First-principles data

[PBEsol] Zr4BTe4 [C2/m], (010) surface plane, film thickness 5.6 Å: DOS within ~0.2 eV of EF = 0.472 states/eV per atom
[HSE06] Nb2MoGa2 [P4/mbm]: DOS within ~0.2 eV of EF = 0.245 states/eV per atom
[PBEsol+SOC] Pt3Ni2Au [P4/mmm], (110) surface plane, film thickness 3.9 Å: DOS within ~0.2 eV of EF = 1.619 states/eV per atom, maximum site-projected spin moment = 0.719 Bohr magnetons, maximum magnitude of the site-projected orbital moment = 0.117 Bohr magnetons
[HISS] Y3Se2 [R-3c], (10-11) surface plane, film thickness 8.5 Å: DOS within ~0.2 eV of EF = 0.625 states/eV per atom
[LDA] Cs2NaTiCl6 [Fm-3m]: DOS within ~0.2 eV of EF = 0.741 states/eV per atom, spin polarization near the Fermi level = 100 %, maximum site-projected spin moment = 0.890 Bohr magnetons
[r²SCAN] Ta4AuSiC2 [P-6m2], (11-20) surface plane, film thickness 6.3 Å: DOS within ~0.2 eV of EF = 0.454 states/eV per atom
[LDA] CaYPd4Al2 [P-6m2], (11-20) surface, 10.8 Å film: DOS within ~0.2 eV of EF = 0.546 states/eV per atom
[HSE06] Hf5PtZn4 [P4/mmm]: DOS within ~0.2 eV of EF = 0.429 states/eV per atom
[BEEF-vdW] PtSbSe [P3m1]: DOS within ~0.2 eV of EF = 0.453 states/eV per atom, Fermi-surface average of vF = 6.837 10⁵ m/s
[HSE06] YMnFeSi2 [I-4m2], (100) surface, 3.8 Å film: DOS within ~0.2 eV of EF = 0.217 states/eV per atom, spin polarization near the Fermi level = 94.95 %, maximum site-projected spin moment = 3.830 Bohr magnetons
[HSE06] Zr5NbC5 [C2/m], (100) surface plane, film thickness 4.9 Å: DOS within ~0.2 eV of EF = 0.394 states/eV per atom
[r²SCAN] Ba2PdSn6 [P-3m1], (10-10) surface plane, film thickness 11.9 Å (remark: doubtful): DOS within ~0.2 eV of EF = 0.298 states/eV per atom